- BiPdCs (P21/m, monoclinic): r²SCAN+rVV10 net magnetic moment μ 0.0 μ_B/atom
- cubic double perovskite WZnBa2O6: r²SCAN with independent particles and HSE06's gap, at long wavelengths zero-frequency birefringence at the independent-particle level 0.000, static refractive index in the independent-particle approximation 2.13
- B2 CdCa (Pm-3m, cubic): r²SCAN, for the best-conducting or the mean polarisation (remark: above a zero of ε1 at 1.94 eV that is too damped to count) ħω_p of the lowest plasmon (most conductive polarisation or polarisation average) 8.65 eV
- AuNiGe2 (P-3m1, trigonal): r²SCAN, for the best-conducting or the mean polarisation ħω_p of the lowest plasmon (most conductive polarisation or polarisation average) 17.78 eV
- RbCO2N4 (C2/c): r²SCAN electron effective mass 6.91 mₑ
- Zr9Mo4Co (P63/mmc): r²SCAN, from the optical spectrum intraband plasma frequency 2.01 eV
- PrLi3S3 (R-3, rhombohedral): r²SCAN volume per atom 21 Å³ per atom
- La4O4TeS2 (Amm2): HSE theoretical band-gap energy 2.5 eV
- ZnHg2O3 (Cmc21, orthorhombic): r²SCAN modulus of elasticity in shear 9 GPa, Young's modulus E 26 GPa
- In5LiO8 (F-43m, cubic): HSE enthalpy of formation -1.6 eV/atom
- AgCuHgGeSe4 (I-4): r²SCAN+rVV10 volume per atom 24 Å³ per atom
- Cu2La4O (114) surface (I4/mmm, tetragonal): r²SCAN γ_surf 0.9 J/m2